Computed values

Formula & Case & Theory & Remark & Hf 4f7/2 relative binding energy (substrate line set to zero) [eV] & Hf 4f7/2 CLS in the initial-state approximation, relative to the substrate peak [eV] & Screening component of the substrate-referenced hafnium 4f7/2 binding-energy shift [eV] \\
\hline
OH-terminated m-HfO2(001) (7.6 bridging OH nm⁻²) & Hf atom (in C3H8HfN; bonded to N, and to 4 O of the surface) of the adsorbed product of the step O-H* + (O)2Hf(NEtMe)2* → (O)3Hf(NEtMe)* + HNEtMe (earlier: Hf(NEtMe)4 binds at O-H and loses NEtMe as HNEtMe, then the grafted group loses NEtMe as HNEtMe to another O-H), adsorbate coverage of 0.95 per nm² & r2SCAN ΔSCF on r2SCAN+rVV10 geometries & its lab check passed, but had no case like this; the product may have lower forms; less sure for a transition metal in a compound & -0.41 & -0.62 & 0.21 \\